Computed values

Within PBE0-D3(BJ), the gas-phase reaction Zr(MeCp)2Me(OMe) → Zr(MeCp)Me(OMe) + MeCp is found to have a minimum Zr-C distance to the leaving ligand in the reactant of 2.515 Å, a longest Zr-C contact to the leaving ligand before dissociation, in the reactant of 2.570 Å, a summed Wiberg-Mayer bond order to the departing ligand of 1.12, a Q_Bader(L), L = leaving ligand, reactant geometry of -0.51 e and a ΔE_elec for dissociation into unrelaxed fragments of 463 kJ mol⁻¹.